| Formula | Symmetry | Case | Method | Remark | Result |
|---|---|---|---|---|---|
| Si(100)-(2×1) with every dimer capped by one NH₂ and one H, the NH₂ groups aligned on one side of the row | - | N atom (in C9H24HfN3; bonded to 2 C and Hf; one of 3 alike) of the adsorbed product of the step N-H* + Hf(NEtMe)4 → N-Hf(NEtMe)3* + HNEtMe, coverage 0.85 × 10¹⁴ cm⁻² | r²SCAN on r²SCAN+rVV10 geometries | the product may have lower forms | ground-state q_Bader(N) -1.30 e; N Bader charge (core-hole state, incl. hole charge) -1.20 e; adsorbate Bader electron gain in the core-hole state (overstates charge transfer) 0.15; peak-to-peak variation of the initial-state nitrogen 1s shift among like atoms 0.27 eV |
| amorphous Al₂O₃ with 7.2 OH groups/nm² | - | N atom (bonded to 2 C) of intact adsorbed 1,2,4-triazole, coverage 0.90 × 10¹⁴ cm⁻² | r²SCAN on r²SCAN+rVV10 geometries | one small patch, and a learned potential made the glass; the surface is metastable, as it has a lower form | ground-state q_Bader(N) -1.26 e; N Bader charge (core-hole state, incl. hole charge) -1.10 e; adsorbate Bader electron gain in the core-hole state (overstates charge transfer) 0.10 |
| SiO₂(101) (α-cristobalite, single SiOH: 4.9 nm⁻²) | - | N atom (in C10H24MoN3; bonded to 2 C and Mo) of the adsorbed product of the step O-H* + Mo(NtBu)2(NMe2)2 → O-Mo(NtBu)2(NMe2)* + HNMe2, coverage 0.61 × 10¹⁴ cm⁻² | r²SCAN on r²SCAN+rVV10 geometries | the product may have lower forms | ground-state q_Bader(N) -1.21 e; N Bader charge (core-hole state, incl. hole charge) -1.16 e; adsorbate Bader electron gain in the core-hole state (overstates charge transfer) 0.13 |
| clean TiN(100) surface | - | surface N atom (bonded to 5 Ti, and to Si of the adsorbate; 0.2 Å above the adsorbate-free surface's top heavy atom) beside intact adsorbed SiH(NMe2)3, coverage 0.86 × 10¹⁴ cm⁻² | r²SCAN on r²SCAN+rVV10 geometries | - | ground-state q_Bader(N) -2.02 e; N Bader charge (core-hole state, incl. hole charge) -1.63 e |
| beta-Si₃N₄ | - | Nb atom occupying a Si lattice site, defect charge of +1 | r²SCAN | - | Bader charge of one N atom 3.4 Å from the defect center -2.31 e |
| gaseous pyrrolidine | - | N atom (bonded to H and 2 C), isolated molecule | r²SCAN on r²SCAN+rVV10 geometries | - | ground-state q_Bader(N) -1.13 e; N Bader charge (core-hole state, incl. hole charge) -1.14 e |
| hexagonal Ru | P6₃/mmc | N_i at the I1 fault lying in the (0001) plane | r²SCAN | - | Bader charge of N at the lowest-energy site in the fault -1.12 e; nearest-neighbour distance of N at the lowest-energy site in the fault 1.965 Å; QTAIM charge of N at a site remote from the fault -1.13 e; nearest-neighbor distance of N far from the fault 2.006 Å; relaxation volume far from the fault 8.0 Å^3 |
| bare (100)-oriented germanium surface with asymmetric dimers in a primitive (2×2) pattern | - | N atom (in C6H18HfN3; bonded to 2 C and Hf; one of 2 alike) of the adsorbed product of the step Hf(NMe2)4 → Hf(NMe2)3* + NMe2*, coverage 0.78 × 10¹⁴ cm⁻² | r²SCAN on r²SCAN+rVV10 geometries | the product may have lower forms | ground-state q_Bader(N) -1.29 e; N Bader charge (core-hole state, incl. hole charge) -1.20 e; adsorbate Bader electron gain in the core-hole state (overstates charge transfer) 0.34; peak-to-peak variation of the initial-state nitrogen 1s shift among like atoms 0.10 eV |